According to WC, YPd<sub>2</sub>Zn [P6<sub>3</sub>/mmc] (remark: doubtful: it includes the strain energy of another functional's geometry) has an energy relative to the Pmma phase of -124.1 meV atom⁻¹.

According to LDA, h-boron nitride [P6<sub>3</sub>/mmc] (-1.2% uniaxial strain along [1-100]) has an electron effective mass m* of 0.50 m_0.